DFT results

DFT-r2SCAN gives TaW(010) surface [P2/m, No. 10] (11.3 Å thick film) an average nearest-neighbor distance ⟨d_NN⟩ of 2.717 Å, a film thickness measured between the outermost atomic centers of 9.143 Å and a minimum distance between any two atoms of 2.673 Å. DFT-PBE predicts that TaNbAsP(010) surface [Imm2, No. 44] (10.3 Å thick film) has an average nearest-neighbor distance ⟨d_NN⟩ of 2.534 Å, a film thickness measured between the outermost atomic centers of 8.901 Å and a minimum distance between any two atoms of 2.478 Å. DFT-PBEsol predicts that orthorhombic CoP(100) surface (5.0 Å thick film) has an average nearest-neighbor distance ⟨d_NN⟩ of 2.165 Å, a film thickness measured between the outermost atomic centers of 4.264 Å and a minimum distance between any two atoms of 2.159 Å. DFT-PBE gives the (11-20) surface of MoP [P-6m2] (11.3 Å film) an average nearest-neighbor distance ⟨d_NN⟩ of 2.431 Å, a film thickness measured between the outermost atomic centers of 10.03 Å and a minimum distance between any two atoms of 2.376 Å. DFT-PBE predicts that NaLuO₂(001) surface [I4₁/amd, No. 141] (5.0 Å thick film) (remark: doubtful) has an average nearest-neighbor distance ⟨d_NN⟩ of 2.171 Å and a minimum distance between any two atoms of 2.080 Å. DFT-PBEsol predicts that YSc₂In₂N₅(010) surface [Immm, No. 71] (7.0 Å thick film) has an average nearest-neighbor distance ⟨d_NN⟩ of 2.256 Å, a film thickness measured between the outermost atomic centers of 4.828 Å and a minimum distance between any two atoms of 2.170 Å. DFT-PBE predicts that CsCl-type ScAg(110) surface (4.9 Å thick film) has an average nearest-neighbor distance ⟨d_NN⟩ of 2.813 Å, a film thickness measured between the outermost atomic centers of 2.316 Å and a minimum distance between any two atoms of 2.813 Å. DFT-PBE predicts that TaVO₄(010) surface [Cmmm, No. 65] (6.7 Å thick film) has an average nearest-neighbor distance ⟨d_NN⟩ of 1.945 Å, a film thickness measured between the outermost atomic centers of 6.156 Å and a minimum distance between any two atoms of 1.898 Å. DFT-PBEsol gives HfTiO₄(100) surface [I4̄m2, No. 119] (3.9 Å thick film) an average nearest-neighbor distance ⟨d_NN⟩ of 1.886 Å, a film thickness measured between the outermost atomic centers of 3.218 Å and a minimum distance between any two atoms of 1.775 Å. DFT-PBEsol gives a (10-10) film of Ta2GaC (about 8 Å thick (on the ordered crystal's own axes), with Li for the outermost Ga) an average nearest-neighbor distance ⟨d_NN⟩ of 2.272 Å, a separation of the outermost nuclei along the surface normal of 7.354 Å and a nearest-neighbor distance between a substituted site and the rest of the film of 2.715 Å. DFT-PBE gives a (112̄0) thin film of AlN (≈11 Å thick, Al → Ga substitution at the outermost Al sites) an average nearest-neighbor distance ⟨d_NN⟩ of 1.882 Å, a separation of the outermost nuclei along the surface normal of 9.493 Å and a nearest-neighbor distance between a substituted site and the rest of the film of 1.850 Å. DFT-PBEsol predicts that the (11-20) surface of NiFe [P-6m2] (6.2 Å film) has an average nearest-neighbor distance ⟨d_NN⟩ of 2.408 Å, a film thickness measured between the outermost atomic centers of 4.898 Å and a minimum distance between any two atoms of 2.395 Å. DFT-PBEsol predicts that TiTe₂(001) surface [Fd3̄m, No. 227] (8.1 Å thick film) has an average nearest-neighbor distance ⟨d_NN⟩ of 2.681 Å, a film thickness measured between the outermost atomic centers of 5.877 Å and a minimum distance between any two atoms of 2.634 Å. DFT (LDA) gives CuPt-ordered Ga₂PAs(112̄0) surface [R3m, No. 160] (9.7 Å thick film) an average nearest-neighbor distance ⟨d_NN⟩ of 2.342 Å, a film thickness measured between the outermost atomic centers of 8.387 Å and a minimum distance between any two atoms of 2.298 Å. DFT-PBE gives a (112̄0) thin film of CdZn (≈9 Å thick, Cd → Mg substitution at the outermost Cd sites) an average nearest-neighbor distance ⟨d_NN⟩ of 2.718 Å, a separation of the outermost nuclei along the surface normal of 7.656 Å and a nearest-neighbor distance between a substituted site and the rest of the film of 2.858 Å. DFT-PBE gives the (110) surface of MoCrAl [I4mm] (8.8 Å film) (remark: doubtful) an average nearest-neighbor distance ⟨d_NN⟩ of 2.465 Å, a film thickness measured between the outermost atomic centers of 6.882 Å and a minimum distance between any two atoms of 2.377 Å. DFT-PBEsol predicts that WTiC₂(112̄0) surface [P6̄m2, No. 187] (3.6 Å thick film) has an average nearest-neighbor distance ⟨d_NN⟩ of 2.025 Å, a film thickness measured between the outermost atomic centers of 2.919 Å and a minimum distance between any two atoms of 1.930 Å. DFT-PBE gives a (001) film of HfTa2C3 (about 10 Å thick ({110} on the underlying cubic axes), with Al for the outermost Ta) an average nearest-neighbor distance ⟨d_NN⟩ of 2.169 Å, a separation of the outermost nuclei along the surface normal of 8.005 Å and a nearest-neighbor distance between a substituted site and the rest of the film of 2.104 Å. DFT-PBEsol gives Bi₂O₂S(101) surface [I4/mmm, No. 139] (3.6 Å thick film) an average nearest-neighbor distance ⟨d_NN⟩ of 2.264 Å, a film thickness measured between the outermost atomic centers of 1.994 Å and a minimum distance between any two atoms of 2.121 Å. DFT-PBEsol predicts that HgZn₂SeTe₂(112̄0) surface [P3m1, No. 156] (8.6 Å thick film) has an average nearest-neighbor distance ⟨d_NN⟩ of 2.547 Å, a film thickness measured between the outermost atomic centers of 7.607 Å and a minimum distance between any two atoms of 2.408 Å. PBE+D3(BJ) predicts that a sheet of PbSnO2 [P4/nmm] (2 layers) has an average nearest-neighbor distance ⟨d_NN⟩ of 2.280 Å, a separation of the outermost nuclei along the surface normal of 7.499 Å and a mean layer spacing of 5.176 Å. DFT-PBEsol predicts that TiB(001) surface [Pnma, No. 62] (4.5 Å thick film) has an average nearest-neighbor distance ⟨d_NN⟩ of 1.960 Å, a film thickness measured between the outermost atomic centers of 3.317 Å and a minimum distance between any two atoms of 1.747 Å. DFT-PBE gives HfPdSi(001) surface [Pnma, No. 62] (11.4 Å thick film) an average nearest-neighbor distance ⟨d_NN⟩ of 2.579 Å, a film thickness measured between the outermost atomic centers of 9.987 Å and a minimum distance between any two atoms of 2.472 Å. DFT-PBE gives the (0001) surface of WSn2 [P6222] (15.0 Å film) an average nearest-neighbor distance ⟨d_NN⟩ of 2.815 Å, a film thickness measured between the outermost atomic centers of 12.88 Å and a minimum distance between any two atoms of 2.683 Å.